Computed values

Crystal & Case & Functional & Remark & Result \\
\hline
Cu atom occupying an Ta site in amorphous TaC & site-averaged & RPBE on r²SCAN geometries & not checked against measurements; a learned potential made the glass; some hops differ from the host atom's; only 1 site gave a value; sites were chosen for an easy hop of the host's atom & binding energy to a neighbouring Ta vacancy (positive if they attract) 0.11 eV \\
Ga atom occupying an Ta site in amorphous Ta$_{36}$Si$_{14}$N$_{50}$ & site-averaged & RPBE on r²SCAN geometries & not checked against measurements; a learned potential made the glass; only 1 site gave a value; sites were chosen for an easy hop of the host's atom & binding energy to a neighbouring Ta vacancy (positive if they attract) -0.19 eV; barrier to hop into a neighbouring Ta vacancy 0.46 eV; activation energy of the vacancy hop relative to Ta's own (barrier difference less binding) -0.36 eV \\
Ga atom occupying an Ta site in amorphous TaN & site-averaged & PBEsol on r²SCAN geometries & not checked against measurements; a learned potential made the glass; only 1 site gave a value; sites were chosen for an easy hop of the host's atom & binding energy to a neighbouring Ta vacancy (positive if they attract) 0.60 eV; activation energy of the vacancy hop relative to Ta's own (barrier difference less binding) -2.09 eV \\
Na atom occupying an Ta site in amorphous Ta$_2$N & site-averaged & RPBE on r²SCAN geometries & not checked against measurements; a learned potential made the glass; only 1 site gave a value; sites were chosen for an easy hop of the host's atom & binding energy to a neighbouring Ta vacancy (positive if they attract) 1.74 eV \\
Zr on Ta's site in amorphous TaN & mean over sites & r²SCAN & not checked against measurements; a learned potential made the glass; sites were chosen for an easy hop of the host's atom & binding energy to a neighbouring Ta vacancy (positive if they attract) 0.21 eV; activation energy of the vacancy hop relative to Ta's own (barrier difference less binding) -0.64 eV \\
Au atom occupying an Ta site in amorphous Ta$_{36}$Si$_{14}$N$_{50}$ & site-averaged & RPBE on r²SCAN geometries & not checked against measurements; a learned potential made the glass; the glass settled further at some sites; some hops differ from the host atom's; only 1 site gave a value; sites were chosen for an easy hop of the host's atom & binding energy to a neighbouring Ta vacancy (positive if they attract) -0.06 eV; activation energy of the vacancy hop relative to Ta's own (barrier difference less binding) -0.53 eV \\
Mo atom occupying an Ta site in amorphous TaC & site-averaged & PBEsol on r²SCAN geometries & not checked against measurements; a learned potential made the glass; sites were chosen for an easy hop of the host's atom & binding energy to a neighbouring Ta vacancy (positive if they attract) -0.16 eV; barrier to hop into a neighbouring Ta vacancy 1.50 eV; activation energy of the vacancy hop relative to Ta's own (barrier difference less binding) 0.17 eV \\
Ir atom occupying an Ta site in amorphous Ni$_{50}$Ta$_{50}$ & site-averaged & PBEsol on r²SCAN geometries & not checked against measurements; a learned potential made the glass; only 2 sites gave a value; sites were chosen for an easy hop of the host's atom & binding energy to a neighbouring Ta vacancy (positive if they attract) -0.46 eV; barrier to hop into a neighbouring Ta vacancy 0.86 eV \\